formula & symmetry & case & method & remark & distance from N to B (the nearest B) [Å] & distance from N to P (the nearest P) [Å] & distance from N to P (the 2nd nearest P) [Å] & distance from N to B (the 2nd nearest B) [Å] \\
\hline
zinc-blende BP & F-43m & interstitial N, charge -1 & DFT (PBEsol) & from a small supercell, whose images affect the defect strongly & 1.41 & 1.58 & 2.19 & 2.39 \\